Calculated properties

dipalladium silicide (Pd₂Si) [P6̄2m, no. 189], Ru_Si center, lowest-energy inequivalent site by PBEsol on r2SCAN geometries → local magnetic moment on Ru 0 Bohr magnetons
metallic silver (Ag) [Fm3̄m, no. 225], Ru diffusion via vacancies, on the Ag sublattice, in a pair with one Ag vacancy by PBEsol on r2SCAN geometries → Ru magnetic moment in the lowest-energy configuration 0 Bohr magnetons